DFT results

formula & symmetry & system & lab value & functional & remark & enthalpy of formation [eV/atom] \\
\hline
Cd3SSeTe & Imm2 & - & - & DFT-PBE & doubtful: it includes the strain energy of another functional's geometry & -0.55 \\
Fe4Co3Ni & Cmmm & - & - & DFT-PBE & - & -0.03 \\
CuCoNi2 & F-43m & - & - & DFT (LDA) & doubtful: it includes the strain energy of another functional's geometry & 0.20 \\
LiAlBr4 & - & sheet & - & PBE+D3(BJ)+SOC & doubtful: it includes the strain energy of another functional's geometry & -1.40 \\
tetragonal perovskite HfO$_{3}$Sr & - & - & HfO3Sr (monoclinic): formation enthalpy -1783.6 kJ/mol (298 K) & PW91 & doubtful: it includes the strain energy of another functional's geometry & -3.50 \\
tantalum rhenium tin sulfide (TaReSn$_{2}$S$_{8}$) & Pmm2 & - & - & PET-OMat-S (machine-learned potential) & doubtful: it includes the strain energy of another functional's geometry & -0.33 \\
palladium vanadium oxide (PdV$_{2}$O$_{4}$) & Imma & - & - & PBE+U & - & -1.81 \\
BiGe$_{2}$SbTe$_{5}$ & P3m1 & - & - & PET-OMat-S (machine-learned potential) & doubtful: it includes the strain energy of another functional's geometry & -0.12 \\
Al$_{6}$AsP$_{5}$ & Cm & - & - & PET-OMAD-S (machine-learned potential) & - & -0.54 \\
TlNaTiF6 & F-43m & - & - & DFT-PBE & - & -2.99 \\
Mg3ZnO4 & P4/mmm & - & - & DFT-PBE & doubtful: it includes the strain energy of another functional's geometry & -2.33 \\
strontium hafnium antimonide (SrHfSb$_{6}$) & Cm & - & - & PET-MAD-S 1.6 (machine-learned potential) & - & -0.24 \\